First-principles data

When PdZnAl (space group F-43m) is calculated with PBEsol, the electronic density of states near the Fermi level (within about 0.2 eV) is 0.404 states/eV per atom, the average v_F is 10.31 10⁵ m/s, the G_H is 13.00 GPa, the isotropic Young's modulus in the Voigt–Reuss–Hill (VRH) scheme is 37.57 GPa, the elastic tensor component C11 is 127.9 GPa and the elastic tensor component C12 is 104.7 GPa. We ran r²SCAN on MgCoSn2H6 (space group Amm2) and found that its electronic density of states near the Fermi level (within about 0.2 eV) is 0.222 states/eV per atom. We ran PBEsol on CoPt (space group Pm-3m) (external pressure of 6 GPa) and found that its electronic density of states near the Fermi level (within about 0.2 eV) is 1.640 states/eV per atom, its average v_F is 2.367 10⁵ m/s and its maximum atom-resolved spin moment is 1.946 Bohr magnetons. In experiments on CoPt (CuAuI type, P4/mmm) at ambient pressure, the ordered moment is 1.6 μB (for Co, atomically ordered). We ran revPBE on TiTaRe2 (space group Pmmm) (-1% (010) biaxial strain) and found that its electronic density of states near the Fermi level (within about 0.2 eV) is 0.484 states/eV per atom and its average v_F is 6.185 10⁵ m/s. When MgZn5P4 (space group P-42m) is calculated with PBE (remark: doubtful), the electronic density of states near the Fermi level (within about 0.2 eV) is 0.105 states/eV per atom. We ran WC on Sc2V2PtCu (space group P4/mmm) (external pressure of 12 GPa) and found that its electronic density of states near the Fermi level (within about 0.2 eV) is 0.869 states/eV per atom. When Pt4SiGe3 (space group Pm) (+1% biaxial strain in the (001) plane) is calculated with LAK, the electronic density of states near the Fermi level (within about 0.2 eV) is 0.228 states/eV per atom. When Ca2AgAuP2 (space group P-6m2) is calculated with r²SCAN (remark: doubtful), the electronic density of states near the Fermi level (within about 0.2 eV) is 0.019 states/eV per atom. When VMnNiSi (space group F-43m) (external pressure of 16 GPa) is calculated with LDA (VWN), the electronic density of states near the Fermi level (within about 0.2 eV) is 1.365 states/eV per atom, the average v_F is 1.990 10⁵ m/s and the maximum atom-resolved spin moment is 0.000 Bohr magnetons. When HfZrN2 (space group P4/mmm) is calculated with AM05, the electronic density of states near the Fermi level (within about 0.2 eV) is 0.298 states/eV per atom and the average v_F is 10.48 10⁵ m/s. We ran r²SCAN+rVV10 on PbWSe4 (space group P2/m) (fixed SnWSe4 cell) and found that its electronic density of states near the Fermi level (within about 0.2 eV) is 0.299 states/eV per atom. We ran LAK on Ag (external pressure of 4.5 GPa) and found that its electronic density of states near the Fermi level (within about 0.2 eV) is 0.267 states/eV per atom, its average v_F is 14.53 10⁵ m/s, its polarization-averaged intraband plasma energy is 9.156 eV and its direction-averaged ρλ is 8.780 10⁻¹⁶ Ω m². Measurements on Ag (Fm-3m) at ambient pressure find a plasma energy of 8.88 eV (Drude fit to reflectance). When WOS (space group Cmmm) (+1% uniaxial strain along [100]) is calculated with PBE, the electronic density of states near the Fermi level (within about 0.2 eV) is 0.366 states/eV per atom, the energy difference ΔE with respect to the unstrained lattice is 1.644 meV per atom and the uniaxial stress σ (positive in tension) is 3.692 GPa. When YAl2Si2 (space group P-3m1) is calculated with PBEsol, the electronic density of states near the Fermi level (within about 0.2 eV) is 0.322 states/eV per atom. When Co4GeSi (space group P-6m2) (at 6 GPa) is calculated with PBE, the electronic density of states near the Fermi level (within about 0.2 eV) is 0.907 states/eV per atom. We ran r²SCAN on HfMo3N4 (space group P-3m1) (-4.5% (0001) biaxial strain) and found that its electronic density of states near the Fermi level (within about 0.2 eV) is 0.323 states/eV per atom, its energy difference ΔE with respect to the unstrained lattice is 89.99 meV per atom and its average in-plane stress (tensile positive) is -32.93 GPa.